Calculated properties

tetragonal La3O4Br (P4/mmm, No. 123) | DD-PBE0+SOC | calculated lowest direct bandgap 4.802 eV
Ni3AgAu2In6 (R-3) | PET-OMat-S (machine-learned potential) | polycrystalline transverse sound velocity 1.553 km/s | Debye temperature from elastic constants 190.2 K